First-principles data

Task: estimate the AM05 result for rock-salt niobium carbide (remark: doubtful).
Answer: mean density of states in a window of roughly ±0.4 eV centred on EF 0.366 states/eV per atom

Q: What does DFT-PBE give for antiperovskite Sc3InN in Pm-3m?
A: The mean density of states in a window of roughly ±0.4 eV centred on EF is 0.463 states/eV per atom, the Hill shear modulus is 82.06 GPa, the Young's modulus (Voigt–Reuss–Hill average) is 195.6 GPa, the C11 is 211.4 GPa, the C12 is 53.07 GPa and the C44 is 84.05 GPa.

Task: estimate the DFT-PBEsol result for neutral antisite scandium on the germanium sublattice in ScAuGe in P6_3mc (periodic cell with 36 atoms) (remark: doubtful: the average over energy may be far from the value at the Fermi level itself, and can even change the other way).
Answer: mean density of states in a window of roughly ±0.4 eV centred on EF 0.309 states/eV per atom

Task: estimate the DFT (LDA) result for lead incorporated on the aluminum sublattice (site 5 of 8) in Al8N5P3 in P3m1 (doped with 12.5% lead) (remark: doubtful).
Answer: mean density of states in a window of roughly ±0.4 eV centred on EF 0.165 states/eV per atom

Task: estimate the GFN1-xTB (tight binding) result for Ge4Si3C in P3m1.
Answer: mean density of states in a window of roughly ±0.4 eV centred on EF 0.106 states/eV per atom

Task: estimate the rev-vdW-DF2 result for Si substituting for Ge in YCo2Ge2 in I4/mmm (1 in 10).
Answer: mean density of states in a window of roughly ±0.4 eV centred on EF 0.638 states/eV per atom

Task: estimate the DFT-PBE result for gold incorporated on the nickel sublattice in Fe7Ni in Im-3m (site fraction 1/4).
Answer: mean density of states in a window of roughly ±0.4 eV centred on EF 0.922 states/eV per atom, near-EF spin polarization -28.32 %, total spin magnetic moment of the cell 73.33 μ_B and highest spin magnetic moment among all atomic sites 2.589 μ_B

Q: What does DFT-r2SCAN give for C15 ZrV2 in Fd-3m?
A: The mean density of states in a window of roughly ±0.4 eV centred on EF is 1.802 states/eV per atom.

Task: estimate the DFT-PBEsol result for palladium incorporated on the gold sublattice in AuCo2Sn in P-6m2 (doped with 12.5% palladium).
Answer: mean density of states in a window of roughly ±0.4 eV centred on EF 1.139 states/eV per atom, near-EF spin polarization -56.07 %, total spin magnetic moment of the cell 18.57 μ_B and highest spin magnetic moment among all atomic sites 1.195 μ_B

Task: estimate the DFT-r2SCAN result for Hf4C3N in R-3m (-0.5% biaxial strain in the (0001) plane ({111} of the parent cubic lattice)).
Answer: mean density of states in a window of roughly ±0.4 eV centred on EF 0.140 states/eV per atom

Q: What does DFT (LDA) give for gallium incorporated on the germanium sublattice (next to 3 Ge and 1 Sn) in SnGe3 in P6_3mc (doped with 16.7% gallium)?
A: The mean density of states in a window of roughly ±0.4 eV centred on EF is 0.280 states/eV per atom.

Task: estimate the rSCAN result for tetragonal zirconium trialuminide.
Answer: mean density of states in a window of roughly ±0.4 eV centred on EF 0.254 states/eV per atom

Q: What does PBEsol+D3(BJ) give for neutral antisite silicon on the phosphorus sublattice in pyrite-type silicon diphosphide in Pa-3 (periodic cell with 24 atoms)?
A: The mean density of states in a window of roughly ±0.4 eV centred on EF is 0.195 states/eV per atom.

Task: estimate the GFN1-xTB (tight binding) result for neutral boron in an interstitial position in simple cubic germanium (periodic cell with 32 atoms).
Answer: mean density of states in a window of roughly ±0.4 eV centred on EF 0.441 states/eV per atom

Q: What does DFT-PBEsol give for indium incorporated on the lithium sublattice (site 1 of 2) in Li3Mg3Ag2 in Amm2 (site fraction 1/12)?
A: The mean density of states in a window of roughly ±0.4 eV centred on EF is 0.362 states/eV per atom.

Q: What does DFT-r2SCAN give for neutral oxygen in an interstitial position in Hf3CN2 in I4/mmm (periodic cell with 30 atoms)?
A: The mean density of states in a window of roughly ±0.4 eV centred on EF is 0.196 states/eV per atom.

Q: What does DFT-PBEsol give for HfTaZr2Ti4Si8 in Cm?
A: The mean density of states in a window of roughly ±0.4 eV centred on EF is 0.372 states/eV per atom and the excess enthalpy over a mechanical mixture of Pm HfZrTi2Si4 and Pm TaZrTi2Si4 is -1.367 meV/atom.

Q: What does LAK give for a neutral silver vacancy (site 2 of 2) in MgAg3 in I4/mmm (periodic cell with 32 atoms)?
A: The mean density of states in a window of roughly ±0.4 eV centred on EF is 0.263 states/eV per atom.

Q: What does DFT (LDA) give for La2LiAg3 in R-3m?
A: The mean density of states in a window of roughly ±0.4 eV centred on EF is 1.025 states/eV per atom.

Task: estimate the AM05 result for Ga substituting for Si in CaAl2Si2 in P-3m1 (25% Ga).
Answer: mean density of states in a window of roughly ±0.4 eV centred on EF 0.226 states/eV per atom

Q: What does rev-vdW-DF2 give for a neutral tellurium vacancy in TiMoSe2Te2 in P-6m2 (periodic cell with 24 atoms)?
A: The mean density of states in a window of roughly ±0.4 eV centred on EF is 0.445 states/eV per atom.

Task: estimate the DFT-r2SCAN result for nitrogen incorporated on the carbon sublattice (site 1 of 6) in NbSiC2 in P3m1 (doped with 16.7% nitrogen).
Answer: mean density of states in a window of roughly ±0.4 eV centred on EF 0.385 states/eV per atom

Task: estimate the DFT-PBEsol result for a neutral molybdenum vacancy (site 1 of 2) in molybdenum mononitride in P6_3/mmc (periodic cell with 32 atoms).
Answer: mean density of states in a window of roughly ±0.4 eV centred on EF 0.396 states/eV per atom

Task: estimate the DFT-PBEsol result for Zr5CN4 in R-3m.
Answer: mean density of states in a window of roughly ±0.4 eV centred on EF 0.292 states/eV per atom